Calculated properties

Compound & Case & Theory & Remark & Result \\
\hline
O_i point defect near the interface of a-Al2O3 on a-InGaZnO4 & 0.8 Å into the amorphous InGaZnO4 from interface 1, bonded to 1 O at charge +2, bonded to 1 Al + 1 Ga + 1 Zn at charge -2 & HSE06 hybrid DFT & one site in one model; includes a wider rearrangement of the stack; the defect moves or rebonds away from this site; not converged with the cell's size; this method missed its lab check & (+1/-2) charge transition level above the a-InGaZnO4 VBM 1.44 eV; Ec − E(+1/-2), amorphous InGaZnO4 1.19 eV; (+1/-2) charge transition level above the a-Al2O3 VBM 1.04 eV; Ec − E(+1/-2), amorphous Al2O3 4.40 eV \\
Al on Ga's site with added F near the interface of amorphous SiO2 on amorphous InGaZnO4 (model 2) & 2.3 Å into the amorphous InGaZnO4 from interface 1 & TASK & one site in one model; one charge is only metastable; the glass itself may hold the carrier; the passivant doesn't stay bonded at the defect; the same calculation in HSE06 missed its lab check & (0/-1) charge transition level above the a-InGaZnO4 VBM -0.68 eV \\